First-principles data

Within r²SCAN, Al4LaSr (Imm2) is found to have a maximum local magnetic moment of 0.19 Bohr magnetons, a saturation magnetic polarisation Js of 0.08 T and a magnitude of the spin polarization at the Fermi level of 62 %.

Within r²SCAN, Y3LiBr2 (P-3m1) is found to have a maximum local magnetic moment of 0.28 Bohr magnetons, a saturation magnetic polarisation Js of 0.05 T, a magnitude of the spin polarization at the Fermi level of 43 % and an energy change from FM to the most stable non-FM ordering of 49 meV per magnetic atom.

Al8Cu4Np (I4/mmm) was studied in r²SCAN, where its maximum local magnetic moment equals 3.68 Bohr magnetons, its saturation magnetic polarisation Js equals 0.00 T, its magnitude of the spin polarization at the Fermi level equals 0.0 % and its energy change from FM to the most stable non-FM ordering equals -10 meV per magnetic atom.

Within r²SCAN, V4RuRh2Pt (Pm) is found to have a maximum local magnetic moment of 0.67 Bohr magnetons, a saturation magnetic polarisation Js of 0.01 T and a magnitude of the spin polarization at the Fermi level of 10 %.